DFT results

bixbyite In2O3 (Ia-3), Ti on In's site next to interstitial O, charge -1, C1 symmetry, local vibrational mode: the highest of 4 by DFT (r2SCAN) (remark: its lab check passed, but had no case like this) => change in harmonic vibrational frequency upon ¹⁸O labeling of the ¹⁶O atom of the defect -24.9 cm-1, isotopic shift in harmonic frequency on substituting ¹⁸O for ¹⁶O at a site 2.44 Å from the defect's O -6.6 cm-1
wurtzite ZnO (P63mc), Cu_Zn–Li_i center, charge 0, Cs symmetry, local vibrational mode: the 3rd highest of 7 by DFT (r2SCAN) (remark: its lab check passed, but had no case like this) => isotope shift Δω of the harmonic mode frequency for the ⁶Li defect relative to the ⁷Li defect 13.4 cm-1, Δω_harm (¹⁶O → ¹⁸O at an O site 2.13 Å from the defect Li) -15.0 cm-1
zinc-blende GaAs (F-43m), Si_Ga–v_Ga center, charge -2, Cs symmetry, local vibrational mode: the highest of 3 by DFT (r2SCAN) => harmonic vibrational frequency shift on substituting ³⁰Si for the defect's ²⁸Si -10.7 cm-1
diamond-cubic Ge, As_Ge–O_i center, at the measured lattice, charge +1, C1 symmetry, local vibrational mode: the highest of 2, an asymmetric Ge-O-Ge stretch by DFT (r2SCAN) => change in harmonic vibrational frequency upon ¹⁸O labeling of the ¹⁶O atom of the defect -44.2 cm-1
zinc-blende InP (F-43m), O on P's site next to P on In's site, charge +3, C3v symmetry, local vibrational mode: the 2nd highest of 5 found about its light atoms, 2-fold degenerate by DFT (r2SCAN) => change in harmonic vibrational frequency upon ¹⁸O labeling of the ¹⁶O atom of the defect -1.8 cm-1
alpha-quartz GeO2 (P3121), Si_Ge defect, charge 0, C2 symmetry, local vibrational mode: the 2nd highest of 10 by DFT (r2SCAN) (remark: its lab check passed, but had no case like this; may lie within the host's longitudinal optical band) => harmonic vibrational frequency shift on substituting ³⁰Si for the defect's ²⁸Si -6.9 cm-1
wurtzite GaN (P63mc), As_N–B_Ga center, charge +2, C1 symmetry, local vibrational mode: the 6th highest of 8, in a phonon gap by DFT (r2SCAN) (remark: its lab check passed, but had no case like this) => Δω_harm (¹¹B→¹⁰B at defect B) 3.7 cm-1
2H-WSe2, Ta_W–H_i center, 2H polytype, at the measured lattice, charge 0, C2v symmetry, local vibrational mode: the 2nd highest of 3 by DFT (r2SCAN) => deuterium isotopic shift Δν in the harmonic approximation (D substituted for the defect H) -398.4 cm-1, harmonic H/D frequency ratio with the defect's H replaced by D 1.412
rock-salt MgO, B_Mg–N_O center, charge 0, Cs symmetry, local vibrational mode: the 2nd highest of 4 by DFT (r2SCAN) (remark: its lab check passed, but had no case like this) => Δω_harm (¹⁴N → ¹⁵N at the defect N) -1.1 cm-1, Δω_harm (¹¹B→¹⁰B at defect B) 33.4 cm-1
zinc-blende ZnS (F-43m), H_i defect, charge -1, C2v symmetry, local vibrational mode: the 2nd highest of 3 by DFT (r2SCAN) => deuterium isotopic shift Δν in the harmonic approximation (D substituted for the defect H) -309.5 cm-1, harmonic H/D frequency ratio with the defect's H replaced by D 1.401